First-principles data

## diamond cubic Si (Fd-3m), interstitial O next to interstitial O, charge 0, Cs symmetry, local vibrational mode: the 4th highest of 4
r2SCAN results
ω_harm: 660 cm-1
harmonic mode frequency ω (¹⁸O/¹⁸O defect instead of ¹⁶O/¹⁶O): 653 cm-1

## gaseous Mg(OAc)⁻, anion of: (acetato)magnesium
ωB97M-V//ωB97X-D3(BJ) results
ground-state spin multiplicity (2S + 1): 1

## NF3 adsorbed on bare Cu(111), coverage 1.14 per nm², reacted: split into NF (on Cu) and 2 × F (on Cu), 2 F-N bonds opened
vdW-DF2 results
remark: the same calculation in r2SCAN+rVV10 missed its lab check; other products may be lower
reaction energy for chemisorption from the gas, with reaction at the surface (negative = exothermic): -4.40 eV

## Al-doped anatase TiO2 with 4 Al substituting for Ti and 2 oxygen vacancies per 12 formula units, stress-free P1 structure, one SQS configuration, indexed on the ideal anatase cell with a ≤ b
LDA results
remark: the same calculation in r2SCAN+rVV10 missed its lab check
soft phonon frequency for polarization along a: 643 cm-1
polar soft-mode frequency ω_SM along b: 327 cm-1
soft TO mode frequency for E ∥ c: 422 cm-1
soft-mode share of the a-axis lattice permittivity: 0.12
ratio of the soft-mode dielectric strength to the ionic permittivity along b: 0.10
fractional soft-mode contribution to ε_ion along c: 0.14

## amorphous Al2O3 with 7.2 OH per nm², MoCl5 adsorbed on a full inhibitor layer of isopropanol (bound by iPrOH + OH* → C3H7O* + H2O; 3.6 per nm²), less one molecule per cell,, 1.11 nm² cell
transition-state theory on optB88-vdW//r2SCAN+rVV10 results
remark: not checked against measurements; one patch of a glass that a learned potential made; the slab has a lower form; with estimated vibrations
Arrhenius E_des for intact molecular desorption at 400 °C: 0.99 eV
log10 k_des (k_des in s⁻¹) for desorption of the intact molecule at 250 °C: 9.7
log10 k_des (k_des in s⁻¹) for desorption of the intact molecule at 400 °C: 11.8
log10 k_des (k_des in s⁻¹) for desorption of the intact molecule at 550 °C: 13.2

## substitutional nitrogen impurity (N_O) in an amorphous oxide of Ga and Zn in the atomic ratio 2:1, at an O site originally bonded to Ga at 1.94 Å, Zn at 1.97 Å, Zn at 1.98 Å, Ga at 2.13 Å, Fermi level at the conduction band minimum, against ½N2 and ½O2
r2SCAN results
remark: a learned potential made the glass; not checked against measurements, and a related check on crystals missed; a single hole may be bound too weakly; one site in one model
ΔE_f (charge 0): 4.66 eV

## isolated neutral Zn–I diatomic system, lowest state found, referenced to the free atoms
scalar-relativistic LDA results
remark: not checked against measurements
potential energy of interaction with the atoms 2.2 Å apart: -1.417 eV
potential energy of interaction with the atoms 2.4 Å apart: -1.766 eV

## Pt (111), bare, reaction HfCp2Cl2 → C10H9Cl2Hf* + H* (by C-H scission; HfCp2Cl2 = dichlorobis(cyclopentadienyl)hafnium), 1.07 nm² of surface per supercell
r2SCAN+rVV10 results
remark: its electronic state is in doubt
d_TS(C–H) of the bond cleaved in the reaction: 1.42 Å
lower bound on the magnitude of the imaginary vibrational frequency at the transition state: 599 cm-1
ZPE correction to the transition-state energy, relative to the separated reactants: -0.17 eV

## reaction MoH(NH3)Cp2* → MoHCp2* + NH3* on Mo/N-terminated β-Mo2N(001)
RPBE//rev-vdW-DF2 results
remark: this method puts whole depositions too far uphill; the program warned about an electronic state
reaction energy relative to isolated adsorbed species, without coadsorbate interactions: -0.95 eV

## Mo(110), with half a layer of O in threefold hollows (2×1), C atom (bonded to 2 C, and to 3 Mo of the surface; one of 2 alike) of intact adsorbed 3-hexyne, coverage 0.89 per nm²
r2SCAN on r2SCAN+rVV10 geometries results
remark: a bond of the surface opens
ground-state q_Bader(C): -0.58 e
QTAIM charge of C in the presence of the core hole, including the hole's charge: -1.30 e
increase in the adsorbate's Bader electron population with the core hole (an overestimate of the charge transfer): 0.93
CLS_max − CLS_min for C 1s over like atoms (initial state): 0.08 eV

## isolated neutral He–Bi diatomic system, lowest state found, referenced to the free atoms
scalar-relativistic r2SCAN results
remark: not checked against measurements; lacks spin-orbit coupling, which matters here
potential energy of interaction with the atoms 3.25 Å apart: 0.046 eV

## P21/c Hf0.5Zr0.5O2 with 6.25% of the cations replaced by Gd, charge-balanced by O vacancies at 1.56% site concentration, zero stress, one Hf15Zr15Gd2O63 special quasirandom structure (SQS)
r2SCAN results
remark: not checked against measurements
ΔE relative to the polar Pca2_1 phase: -43.0 meV per formula unit

## amorphous In-Ga-Zn oxide (In:Ga:Zn = 4:2:3), Ga atom (with a share of the trapped electrons; neighbours O at 1.86, 1.87 and 1.90 Å; nearest metal In at 2.66 Å; 3.66 Å from the defect) at an O vacancy holding one H (charge -1; as H on metal; the missing O was bonded to 2 In and 1 Ga; nearest metals Ga at 1.7 Å, In at 2.1 Å, Zn at 2.7 Å, In at 3.4 Å and Zn at 3.5 Å)
HSE06 ΔSCF on r2SCAN geometries results
remark: not checked against measurements; a learned potential made the glass; it may ionize in a larger cell; metals trap two of the electrons, and in HSE06 such forms are almost never as stable as charge +1; includes a lasting rearrangement of the glass; without the cell's charged background, about 0.2 eV higher per unit of positive charge
core-electron binding energy shift ΔCEBE of Ga 2p from the Ga mean in the defect-free film: -0.65 eV

## outward diffusion of H at the Ru/Si-terminated CsCl-type RuSi(110) surface, 1.4 H atoms/nm², from the most stable subsurface site within 2.15 Å of the surface to the most stable surface site, tunneling neglected
BEEF-vdW + harmonic transition-state theory on rescaled rev-vdW-DF2 geometries and vibrations results
remark: not checked against measurements
log₁₀ rate constant (s⁻¹) at 200 °C: 13.0
log₁₀ rate constant (s⁻¹) at 300 °C: 13.1
log₁₀ rate constant (s⁻¹) at 400 °C: 13.1

## the gas-phase reaction Al(Me-amd)(CH3)2 → Al(Me-amd) + C2H6, Me-amd: N,N'-dimethylacetamidinate
ωB97M(2)//PBE0-D3(BJ) results
remark: not checked against measurements
298 K enthalpy of reaction: 178.1 kJ/mol

## amorphous Si3N4 with surface densities of 4.3 NH2 and 4.3 NH per nm², reaction Mo(CO)6 → MoC6O6(NH2)* (in which the surface's Si-N bond parts, with what it took from the surface in brackets) at a full inhibitor layer of methanesulfonic acid (bound by MeSO3H + NH2* → CH3SO3* + NH3; 3.4 per nm²), at a gas pressure of 10 Pa, in a 1.16 nm² simulation cell
transition-state theory on ωB97M-V//r2SCAN+rVV10 results
remark: not checked against measurements; an unconfirmed saddle; its edge-sharing tetrahedra may be unusually reactive; one patch of a glass that a learned potential made; the slab has a lower form; with estimated vibrations
lg(k/s⁻¹) for the reaction starting from the adsorbed state, 250 °C: -12.4

## the aqueous equilibrium [Zn(H2O)6]²⁺ + C3H6NO2⁻ ⇌ [Zn(C3H6NO2)(H2O)4]⁺ + 2 H2O, ligand, in any protonation state: β-alaninate
ωB97M-V/SMD//B3LYP-D4 with no outer waters results
remark: this method missed its lab check; the method's mean absolute error on like measurements is 8.1 log units
log K for binding at 25 °C: 12.6
standard reaction free energy ΔG° at 25 °C: -71.7 kJ/mol

## reactant complex of the gas-phase oxidative addition Ir(acac)(CO) + HCl → IrH(acac)Cl(CO), singlet; acac: acetylacetonate
ωB97X-D3(BJ) results
Cl–H separation for the bond that undergoes scission in the reaction: 1.30 Å
Mayer bond order for the chlorine–hydrogen bond that undergoes cleavage in the reaction: 0.93
Ir-Cl bond distance (bond that forms during the reaction): 2.36 Å
Mayer bond order of the Ir–Cl bond formed in the reaction: 0.50
Ir-H bond distance (bond that forms during the reaction): 2.75 Å
Mayer bond order of the Ir–H bond formed in the reaction: 0.00

## a-InGaZnO4 (low density, 5.24 g/cc), O atom (bonded to 1 In, 1 Ga and 2 Zn; 3.44 Å from the defect) at interstitial H (charge -1; as H on metal; nearest metals In at 1.8 Å, Zn at 2.7 Å, Zn at 2.7 Å, Ga at 2.9 Å and Ga at 3.3 Å)
r2SCAN results
remark: such values missed their lab check; a learned potential made the glass; usually not the lowest form at this charge
¹⁷O NMR quadrupolar coupling parameter C_Q: -2.69 MHz
EFG tensor asymmetry: 0.59

## CHNH2(ads) → CHNH(ads) + H(ads) on the Ru(0001) surface
optB88-vdW//rev-vdW-DF2 results
remark: the same calculation in rev-vdW-DF2 missed its lab check
intrinsic activation energy of the surface step, from the adsorbed reactant: 1.08 eV

## amorphous multicomponent oxide with In, Ga and Zn cations in a mole ratio of 2:2:1, In atom (bonded to 5 O and 1 H; to 5 O without the defect; 1.91 Å from the defect) at interstitial H (charge -1; as H on metal; nearest metals Ga at 1.6 Å, In at 1.9 Å, Ga at 2.7 Å, Zn at 3.1 Å and Ga at 3.2 Å)
r2SCAN results
remark: such values missed their lab check, which had only other elements; a learned potential made the glass; usually not the lowest form at this charge
indium-115 quadrupolar coupling C_Q: -161 MHz
EFG tensor asymmetry: 0.70

## gaseous TiF(NMe2), name: (dimethylamido)fluorotitanium
B2GP-PLYP-D3(BJ)//ωB97X-D3(BJ) results
remark: not checked against measurements; spin-contaminated
vertical electron affinity: 0.36 eV
EA_ad: 0.45 eV
VDE (anion): 0.49 eV

## unimolecular gas-phase decomposition of C5F10O to CF3CFC(O)CF3 + CF3, parent molecule: perfluoro(3-methyl-2-butanone)
B2GP-PLYP-D3(BJ)//ωB97X-D3(BJ) results
remark: not checked against measurements
bond dissociation energy D_0: 3.32 eV

## (-111)-oriented monoclinic HfO2 after surface hydroxylation (2.3 × 10¹⁴ terminal and 2.3 × 10¹⁴ bridging OH groups/cm²), surface O atom (bonded to 2 H and Hf; donating an H bond to O; 0.1 Å above the adsorbate-free surface's top heavy atom) beside reacted hexafluoroacetylacetone (enol) (split into C5HF6O2 (on Hf) and H (on O)), surface coverage 0.76 nm⁻²
HSE06 ΔSCF on r2SCAN+rVV10 geometries results
remark: its lab check passed, but had no case like this; other products may be lower
binding energy E_b of the oxygen 1s level with respect to the vacuum level of the surface without adsorbates (calibrated to one measured line): 538.76 eV
O 1s CLS relative to the substrate component: 3.57 eV

## amorphous In-Ga mixed oxide with a molar In-to-Ga ratio of 1:1, In atom (neighbours O at 2.10, 2.12, 2.23, 2.23, 2.24, 2.40 and 2.60 Å; nearest metal Ga at 3.00 Å; 4.77 Å from the defect) at an O vacancy (charge +1; the missing O was bonded to 3 In and 1 Ga; nearest metals Ga at 2.1 Å, In at 2.1 Å, In at 2.3 Å, In at 2.5 Å and Ga at 3.3 Å)
HSE06 on r2SCAN geometries results
remark: not checked against measurements; a learned potential made the glass; this method's Ga and In couplings were 30 to 70% too small in two measured radicals; the isotropic part lacks core polarization; this form is never the stable one in HSE06
isotropic ¹¹⁵In HFCC: 122 MHz
weakest principal hyperfine coupling to the indium-115 nucleus: 119 MHz
¹¹⁵In HFCC (intermediate-magnitude principal component): 119 MHz
strongest principal hyperfine coupling to the indium-115 nucleus: 127 MHz

## α-As2Se3, Cu_As, Wyckoff position 4e, coordinated by 3 Se at 2.43 Å on average
HSE06 results
remark: this method missed its lab check on levels
zero-phonon line for electron capture in charge state -1: 0.68 eV
reorganization energy for electron capture by the q = -1 defect: 0.27 eV
average phonon energy for electron capture in charge state -1: 18 meV
lower-bound Huang-Rhys factor for capture of an electron by the defect with charge -1: 14.6
classical NMP barrier (e⁻ capture, initial charge state -1): 0.16 eV
vertical emission energy for radiative electron capture by the -1 state: 0.41 eV

## transfer of one hydrogen atom from a ligand of adsorbed Rh(acac)3 onto the Rh(111) surface to leave adsorbed Rh(CH3C(O)CHC(CH2)O)(acac)2, acac: acetylacetonate
harmonic transition-state theory on optB88-vdW//rev-vdW-DF2 results
remark: the same calculation in rev-vdW-DF2 missed its lab check on barriers
200 °C forward rate constant, log10(k/s⁻¹): 8.9
300 °C forward rate constant, log10(k/s⁻¹): 9.6
400 °C forward rate constant, log10(k/s⁻¹): 10.1
log10 k_b (s⁻¹ per site, unit coverages) at 300 °C: 0.3
log10 of the reactive sticking coefficient at 300 °C: 0.0

## methylated amorphous SiO2 (a model of SiOCH), with 2.8 Si-CH3 and 1.4 OH per nm², reaction O-H* + SiMe3(NMe2) → O-SiMe3* + HNMe2 (SiMe3(NMe2) = (dimethylamino)trimethylsilane), 1.45 nm² cell, gas at 10 Pa
transition-state theory on rev-vdW-DF2//r2SCAN+rVV10 results
remark: this method missed its lab check on sticking probabilities; one patch of a glass that a learned potential made; the slab may have a lower form
log₁₀ of the net reaction rate per surface site (s⁻¹) at 150 °C, side reactions ignored: -0.5
log₁₀ of the net reaction rate per surface site (s⁻¹) at 250 °C, side reactions ignored: -0.8
log₁₀ of the net reaction rate per surface site (s⁻¹) at 350 °C, side reactions ignored: -1.0
log₁₀ of the net reaction rate per surface site (s⁻¹) at 450 °C, side reactions ignored: -1.2

## glassy Ga2O3, O atom (neighbours Ga at 1.88 Å (which has 3 O), Ga at 1.97 Å (5 O), Ga at 2.03 Å (4 O); 2.02 Å from the defect) at an O vacancy holding one H (charge 0; as H on metal; the missing O was bonded to 3 Ga; nearest metals Ga at 1.8 Å, Ga at 1.8 Å, Ga at 1.9 Å, Ga at 3.1 Å and Ga at 3.7 Å)
LAK on r2SCAN geometries results
remark: not checked against measurements; a learned potential made the glass; this form is never the stable one in HSE06
A_iso(¹⁷O): -50.2 MHz
principal value of A(¹⁷O) with the smallest magnitude: -41.7 MHz
principal ¹⁷O hyperfine coupling constant of intermediate magnitude: -42.0 MHz
largest-magnitude principal value of the ¹⁷O hyperfine tensor: -66.8 MHz

## the reaction Si3H8* + Br* → SiH3SiH2SiH2* + HBr* on Si-terminated tetragonal WSi2(112)
rev-vdW-DF2 results
remark: this method missed its lab check
reaction barrier referenced to the separately adsorbed reactants: 1.30 eV

## isolated neutral Na–Xe diatomic system, stationary Na atom bombarded by Xe at the stated lab energy, classical treatment, repulsive wall only, lowest state found
scalar-relativistic r2SCAN results
remark: not checked against measurements; the basis may hold a barely bound electron too tightly
stopping cross section due to elastic nuclear collisions at 20133 eV: 2680 eV Å²

## reaction TiF4* + SiH3* → TiF3* + SiH3F* on Si-terminated C49-TiSi2(021) (axes a < c < b)
harmonic transition-state theory on optB88-vdW//rev-vdW-DF2 results
remark: the same calculation in rev-vdW-DF2 missed its lab check on barriers; only an estimate, as no saddle converged; further bonds break past the saddle
log10 k_fwd (s⁻¹ per site, unit coverages) at 200 °C: 5.5
log10 k_fwd (s⁻¹ per site, unit coverages) at 300 °C: 6.5
log10 k_fwd (s⁻¹ per site, unit coverages) at 400 °C: 7.2